Simulation summary

## trigonal PtTmOS2Cl (space group No. 164)
r²SCAN+rVV10 results
lattice contribution to the c-axis thermal conductivity at 300 K from Boltzmann transport theory at the r2SCAN level: 0.62 W/m-K

## trigonal PtTm2O2Se2Cl2 (space group No. 164), temperature: 300
r²SCAN+rVV10 results
lattice contribution to the c-axis thermal conductivity at 300 K from Boltzmann transport theory at the r2SCAN level: 1.13 W/m-K

## cubic Sm2Pb2O7 (space group No. 227), temperature: 300
r2SCAN meta-GGA results
lattice contribution to the c-axis thermal conductivity at 300 K from Boltzmann transport theory at the r2SCAN level: 5.69 W/m-K

## cubic Ti3Y2Ca3O12 (space group No. 230), temperature: 300
r2SCAN meta-GGA results
lattice contribution to the c-axis thermal conductivity at 300 K from Boltzmann transport theory at the r2SCAN level: 2.19 W/m-K

## monoclinic Rb2PoO3 (space group No. 14), temperature: 300
r2SCAN meta-GGA results
lattice contribution to the c-axis thermal conductivity at 300 K from Boltzmann transport theory at the r2SCAN level: 1.01 W/m-K

## monoclinic tantalum oxydichloride (space group No. 12), temperature: 300
r²SCAN+rVV10 results
lattice contribution to the c-axis thermal conductivity at 300 K from Boltzmann transport theory at the r2SCAN level: 14.49 W/m-K

## orthorhombic TiGa3ZnN5 (space group No. 20), temperature: 300
r2SCAN meta-GGA results
lattice contribution to the c-axis thermal conductivity at 300 K from Boltzmann transport theory at the r2SCAN level: 62.94 W/m-K

## 3R-RhAgO2, temperature: 300
r2SCAN meta-GGA results
lattice contribution to the c-axis thermal conductivity at 300 K from Boltzmann transport theory at the r2SCAN level: 39.20 W/m-K